Compound; Space group; Case; Theory; Remark; Result
In7Se2S7; C2/m; -; r2SCAN+rVV10; -; "minimum plasma energy ħω_p over all directions 2.12 eV; highest Drude plasma frequency along any direction 4.02 eV; ω_p,a 2.20 eV; plasma frequency for light polarized along b 4.02 eV; plasma frequency along the c axis 2.37 eV; r.m.s. velocity on the Fermi surface 6.07 10⁵ m/s"
Mn5CoO4; P4mm; -; Meep, on r2SCAN; -; "WGP extinction ratio at 193 nm 23.0 dB; wire-grid polarizer transmittance at 193 nm 30 %"
Ac2O3; C2/m; (100) surface; PBEsol; -; surface energy γ 0.8 J m⁻²
GaAuSi2Sb4; I-4; -; r2SCAN; -; "theoretical density 5.95 g/cc; cohesive energy E_c 3.19 eV per atom; Fermi-level density of states 0.014 per eV per atom"
Ba2SnSbO6; P4/mmm; -; r2SCAN+rVV10, for the best-conducting or the mean polarisation; -; "photon energy at which the interband ε_2 reaches 1 for the best-conducting or the mean polarization 0.86 eV; energy ħω_pl of the lowest plasma resonance (highest-conductivity or mean polarisation) 0.71 eV"
niobium digermanide; Cmcm; (010) surface; r2SCAN; -; surface energy γ 0.9 J m⁻²
LiC5; C2/m; spin-orbit: if heavy; r2SCAN with the coupling to phonons; -; linear specific heat coefficient γ_el (r2SCAN, incl. any SOC correction) 3.09 mJ/(mol K²)
InTl3Sb2Te2Se4; P2/m; -; r2SCAN; -; formation energy per atom -0.4 eV per atom
SnHg2S2Br2; P21/c; -; r2SCAN+rVV10 with independent particles and HSE06's gap; -; "Abbe coefficient 9.9; polarization anisotropy of the absorption onset 0.04 eV; high-frequency dielectric constant ε_∞ in the independent-particle approximation 6.15; theoretical maximum solar cell efficiency for a film 500 nm thick 5.0 %; absorption coefficient at 589 nm 0.00 per μm"
Nb2CH2; Fdd2; -; r2SCAN; -; V/N 9 Å3/atom
SrIn2As2; P63/mmc; (10-11) surface; r2SCAN; -; surface energy γ 0.7 J m⁻²
ZnSb2; C2/c; -; r2SCAN; -; "modulus of elasticity in shear 27 GPa; Young's modulus 68 GPa"
Pb4La4Ti7O24; I4/mmm; (101) surface; r2SCAN; -; surface energy γ 1.0 J m⁻²
Ca2PtInGaAs3; P-6m2; (11-22) surface; r2SCAN+rVV10; -; work function φ 4.1 eV
MoVNa2O6; P1; transition: Néel; r2SCAN+U fit to orders, Monte Carlo; -; Néel temperature from energy mapping 81 K
Hf6Sc8ZnN15; C2/m; wavelength: 633, thickness: 10; PBEsol; -; "reflectivity difference ΔR between polarisations at λ = 633 nm 30 points; CIELAB a* − b* 18"
Sc2WB6; P6/mmm; -; r2SCAN; -; net magnetic moment μ 0.0 μB/atom
half-Heusler NbCoSb; F-43m; -; r2SCAN; -; "max. atomic moment 0.62 μ_B; magnetization 0.22 T; Fermi-level spin polarization magnitude 92 %; magnetic energy difference ΔE = E_other − E_FM (lowest-energy other order) 21 meV per magnetic atom"
Co2ZnSe4; Fd-3m; (311) surface, nonmagnetic calculation; r2SCAN+rVV10; -; surface energy γ 1.0 J m⁻²
CsKHgGe; Ama2; -; r2SCAN+rVV10; -; "theoretical density 5.06 g/cc; formation energy ΔE_cp relative to the most competing phases 47 meV atom⁻¹; cohesive energy E_c 1.87 eV per atom"
ZrO4Se; Pnma; -; r2SCAN+D4; without LO-TO splitting; highest phonon wavenumber at q = 0 (without LO–TO splitting) 964 cm-1
Au2ZnGeS4; P-4; -; r2SCAN; -; "modulus of elasticity in shear 6 GPa; Young's modulus 14 GPa"
(Se4)(SO3F)2; C2/m; -; HSE06+D3; -; "theoretical E_g (direct) 1.66 eV; theoretical density 3.46 g/cc; formation energy ΔE_cp relative to the most competing phases -13 meV atom⁻¹"
Al3Mn2; I4/mmm; -; PBEsol; -; "ρ_ph(300 K) along the most conductive axis 24.06 μΩ·cm; magnitude of the mean spin polarization P of the phonon-limited conductivity 0.00 %; largest phonon-limited transport spin polarisation along any direction 0.00 %"
diselenium pentoxide; P21/c; -; r2SCAN, of the electrons alone, at long wavelengths; -; "optical birefringence 0.335; refractive index n 1.830"
K8NbMo7O24; Pm-3m; -; r2SCAN; -; formation energy per atom -2.3 eV per atom
InAsSe3; P3m1; -; HSE06; -; "minimum direct CB1–CB2 splitting near the CBM (HSE06, up to 5 eV) 0.93 eV; limited density-of-states mass m_d for electrons with the HSE06 hybrid functional 0.21 m_0"
cadmium telluride; Pa-3; (211) surface; r2SCAN+rVV10; -; surface energy γ 0.4 J m⁻²
W2MgO6; P42/mnm; temperature: 300; Boltzmann equation in r2SCAN; -; "directionally averaged lattice contribution to the thermal conductivity at 300 K (DFT, r2SCAN) 9.4 W m⁻¹ K⁻¹; lowest principal lattice thermal conductivity at 300 K from the phonon Boltzmann equation with r2SCAN force constants 8.45 W m⁻¹ K⁻¹; ratio of κ_L in the most conductive direction to that in the least conductive at 300 K (Boltzmann transport, r²SCAN) 1.17; mean ratio of phonon line width to phonon frequency at 300 K (DFT-BTE, r2SCAN) 2.16 %; off-diagonal share of the lattice thermal conductivity at 300 K from r2SCAN Boltzmann transport 4.17 %"
NbRhO4; I41md; -; HSE06; -; theoretical VBM–CBM gap 2.5 eV
Cr11Rb8Cs2Te16; Cm; -; r2SCAN; -; "theoretical density 4.41 g/cc; formation energy ΔE_cp relative to the most competing phases 37 meV atom⁻¹; cohesive energy E_c 2.94 eV per atom"
Ni3GeO5; C2/m; -; r2SCAN+U; -; net magnetic moment μ 0.0 μB/atom